rhombohedral Cr3 Mg2 Sc1 Se8 [R-3m] was studied in r²SCAN, where its nearest-neighbour Mg–Se distance equals 2.54 Å, its nearest-neighbour Cr–Se distance equals 2.56 Å and its nearest-neighbour Sc–Se distance equals 2.68 Å. rhombohedral Mg1 Te8 Ti4 [R-3m] was studied in r2SCAN+rVV10, where its nearest-neighbour Ti–Te distance equals 2.77 Å and its nearest-neighbour Mg–Te distance equals 2.88 Å. Within r²SCAN, MnRhAs2 [Pmn21] is found to have a nearest-neighbour Mn–As distance of 2.46 Å and a nearest-neighbour Rh–As distance of 2.50 Å. K2AgS8O26 [P-1] was studied in r²SCAN, where its nearest-neighbour S–O distance equals 1.42 Å, its nearest-neighbour Ag–O distance equals 2.14 Å and its nearest-neighbour K–O distance equals 2.77 Å. monoclinic S5 Sb2 Tl4 [Cm] was studied in r2SCAN+rVV10, where its nearest-neighbour Sb–S distance equals 2.42 Å and its nearest-neighbour Tl–S distance equals 2.95 Å. Within r²SCAN, Hf2ZrIrAu2Ga3 [Amm2] is found to have a nearest-neighbour Ir–Ga distance of 2.60 Å, a nearest-neighbour Au–Ga distance of 2.61 Å, a nearest-neighbour Hf–Ir distance of 2.73 Å and a nearest-neighbour Zr–Ir distance of 2.77 Å. Within r²SCAN, trigonal Cu8 Sc3 Zr1 [P3m1] is found to have a Cu–Cu nearest-neighbor distance of 2.49 Å, a nearest-neighbour Sc–Cu distance of 2.84 Å and a nearest-neighbour Zr–Cu distance of 2.89 Å. Within r²SCAN, Hf2MnAl [P4/mmm] is found to have a nearest-neighbour Hf–Mn distance of 2.73 Å and a nearest-neighbour Hf–Al distance of 2.89 Å.